crystal; space group; case; theory; remark; result
a-HfO2 with 6.7 surface OH sites per nm²; -; band of the Hf-Cl stretch of Cl bonded to Hf (one mode per cell) at the reacting site after the step O-H* + O-HfCl3* → (O)2HfCl2* + HCl (earlier: HfCl4 binds at O-H and loses Cl as HCl), cell area 1.2 nm²; rev-vdW-DF2; "such values missed their lab check in r2SCAN+rVV10; one small patch, and a learned potential made the glass; the product may have lower forms; less sure, as it couples to atoms that were held"; harmonic wavenumber 306 cm-1
cubic Y2O3; -; Co incorporated on the Y sublattice, at the Y site with 6 O neighbors (average distance 2.28 Å), spin moment 3 μB in the +1 charge state and 4 μB in the 0 charge state, with the +1 charge state in a metastable structure; r2SCAN; "the same atoms are lower as another defect; such energies were too low in their lab check"; vertical emission energy if radiative (electron capture at charge +1) 2.90 eV
amorphous gallium-zinc oxide (1:5 Ga:Zn); -; "O atom (neighbours Ga at 1.85 Å (which has 4 O), Zn at 1.91 Å (4 O), Zn at 1.98 Å (3 O); 2.44 Å from the defect) at an O vacancy (charge 0; the missing O was bonded to 1 Ga and 3 Zn; nearest metals Zn at 1.3 Å, Zn at 1.6 Å, Zn at 1.8 Å, Ga at 2.3 Å and Zn at 3.3 Å)"; LAK with a full core hole on r2SCAN geometries; "such values missed their lab check; a learned potential made the glass"; "shift of the onset of the O K-edge absorption (relative to the same atom without the defect) -0.32 eV; shift of the centroid of the O K-edge absorption (relative to the same atom without the defect) 0.06 eV"
GeSe2 with an amorphous structure; -; reaction Ge-Se + H2S → Ge-SH + H-Se of one molecule with one Ge-Se bond, at one 2.39 Å bond picked as typical, with the attacked Ge bonded to 4 Se, and the leaving Se to 1 Se and 1 Ge at an angle of 102° to the bond; transition-state theory on r2SCAN+rVV10; "not checked against measurements; a learned potential made the glass; may be several orders of magnitude too high; the highest of 3 saddles; includes a lasting rearrangement of the glass; no tunnelling or back reaction"; log10 of the rate per bond in s⁻¹ (in equilibrium with the gas at 1 bar, 25 °C) -19.2
diamond cubic Si; -; substitutional Zn atom next to a substitutional Ga atom, net spin moment: 1 μB for charge 0, 0 μB for charge -1; HISS; such values missed their lab check; "relaxation energy (charge 0, from the geometry of charge -1) 0.11 eV; Huang Rhys factor (charge 0, from the geometry of charge -1) 4.6; effective phonon energy (charge 0, along the 0/-1 configuration coordinate) 24 meV; relaxation energy (charge -1, from the geometry of charge 0) 0.17 eV; Huang Rhys factor (charge -1, from the geometry of charge 0) 5.6; effective phonon energy (charge -1, along the 0/-1 configuration coordinate) 30 meV"
reaction 2 Cu(s) + N2O(g) → Cu2O(s) + N2(g); -; -; r2SCAN+rVV10//rev-vdW-DF2; not checked against measurements; "electronic reaction energy -1.89 eV; reaction free energy with each gas at 1 bar (200 °C) -1.95 eV; reaction free energy with each gas at 1 bar (300 °C) -1.95 eV; reaction free energy with each gas at 1 bar (400 °C) -1.96 eV"
GaN(0001), with three Cl for every four top Ga atoms; -; one impact of a neutral 35 eV Ar atom, incident along the normal, aimed at a point 0.1 Å from the highest atom, which is Cl, on a line that passes 0.13 Å from Cl 2.1 Å above the top and 0.40 Å from Ga at the top, slab at 0 K, at the moment of the greatest force on the projectile; r2SCAN+rVV10 on r2SCAN geometries; "not checked against measurements; one trajectory, not a mean"; potential energy (relative to the slab at rest and the projectile far away) 18.50 eV
NbSi2; P6_222; interstitial Co atom; PBEsol on r2SCAN geometries; not checked against measurements; solution energy (against bulk Co) 0.96 eV